First-principles data

r²SCAN+SOC gives the (100) surface of LaCN2F [Cmcm] (3.8 Å film) a computed E<sub>g</sub> (direct) of 3.741 eV. WC gives a (100) slab of MgZn<sub>2</sub>Te<sub>3</sub> [I-4m2] (10.9 Å thick layer) (remark: doubtful: it includes the strain energy of another functional's geometry) a specific surface energy of 0.33 J/m². r²SCAN+rVV10 predicts that Bi substituting for Pb in Pb2AlNbO6 [Fm-3m] (1 in 8) has an energy of substitution of 2.03 eV. MACE-MPA-0 (machine-learned potential) predicts that Ba<sub>3</sub>CaPd<sub>2</sub>O<sub>6</sub> [C2] has a volume per atom of 17.1 Å3/atom.